Calculated properties

At the RPBE at r2SCAN's lattice level, the Vac<sub>In</sub>-N<sub>O</sub> associate in monoclinic InGaZnO<sub>4</sub> in P2/m, #10 (Ga and Zn ordered in rows, charge +1, C1 symmetry, local vibrational mode: the 3rd highest of 3 found about its light atoms, mostly of atoms other than the defect's N) (remark: its lab check passed, but had no case like this; the defect has a further local mode, which wasn't calculated; may lie within the host's longitudinal optical band) shows a harmonic wavenumber of 700 cm^-1. At the PBEsol at r2SCAN's lattice level, the N<sub>O</sub>-N<sub>O</sub> associate in bixbyite In<sub>2</sub>O<sub>3</sub> in Ia-3, #206 (charge +1, C2 symmetry, local vibrational mode: the only one, mainly a stretch of N-N) (remark: its lab check passed, but had no case like this) shows a harmonic wavenumber of 999 cm^-1.